First-principles data

MgBeS2 (Pmn21) by r²SCAN+rVV10 -> volume per atom 16 Å³/atom